With r2SCAN+rVV10, we obtain for NiCoPS3 [Pmn21] a net moment of 0.00 μB/atom.

With r2SCAN+rVV10, we obtain for cobalt tungsten chloride (CoWCl₇) [P4₂/mmc] a net moment of 0.00 μB/atom.

With r2SCAN, we obtain for LaRhTe [F-43m] a net moment of 0.00 μB/atom.

Calculations on lithium magnesium germanide (Li₂MgGe) [Fm3̄m] with r2SCAN yield a net moment of 0.00 μB/atom.

Calculations on Fe₅O₆F₂ [Imm2] with r2SCAN (remark: the magnetic order is undecided) yield a net moment of 1.08 μB/atom.

Calculations on the Rb-Ag-Bi compound Rb₂AgBi [Cmcm] with r2SCAN+rVV10 yield a net moment of 0.00 μB/atom.

With r2SCAN, we obtain for indium iridium sulfide (InIr₃S₆) [R3] a net moment of 0.00 μB/atom.

Calculations on Y₃Bi₄O₈Br₅ [P4mm] with r2SCAN+D4 yield a net moment of 0.00 μB/atom.

With r2SCAN+rVV10, we obtain for Tl₂C₆S [R3̄m] a net moment of 0.00 μB/atom.

Calculations on Ag₂CdGeS₄ [I4̄2m] with r2SCAN yield a net moment of 0.00 μB/atom.

Calculations on CsPd3Tl3Pb2 [P-3m1] with r2SCAN yield a net moment of 0.00 μB/atom.

Calculations on the Os-V-Al compound Os₂VAl [Pm3̄m] with r2SCAN yield a net moment of 0.00 μB/atom.